Computed values

| Compound | Case | Functional | Remark | Result |
|---|---|---|---|---|
| (0001) surface of β-Si<sub>3</sub>N<sub>4</sub> bearing 6.0 NH<sub>2</sub> and 6.0 NH per square nanometer | band of the wag of NH2 bonded to Hf and Si (mixed with the Si-N stretch of NH2 bonded to Hf and Si; the 2nd highest in wavenumber of 3 such; one mode per cell) at the reacting site after the step N-HfCl3* + N2H4 → N-HfCl2(NHNH2)* + HCl (earlier: HfCl4 binds at N-H and loses Cl as HCl), 1.5 nm² cell | r²SCAN+rVV10 | not checked against measurements; the product may have lower forms | infrared band strength per cell for out-of-plane polarisation 8.0 km/mol |
| amorphous oxide of Ga and Zn in the atomic ratio 1:2 | O atom (bonded to 1 Ga and 3 Zn; 3.68 Å from the defect) at interstitial H (charge -1; as H on metal; nearest metals Zn at 1.7 Å, Ga at 1.8 Å, Ga at 2.7 Å, Zn at 2.8 Å and Zn at 3.0 Å) | r2SCAN meta-GGA | not checked against measurements; a learned potential made the glass; usually not the lowest form at this charge; includes a lasting rearrangement of the glass; without the cell's charged background, about 0.2 eV higher per unit of positive charge; with the core hole its sign may differ | O 1s XPS binding energy shift (initial-state approximation) referenced to the mean of all O sites in the defect-free film -0.03 eV; initial-state O 1s core-level binding energy shift relative to the same atom in the defect-free structure -0.17 eV |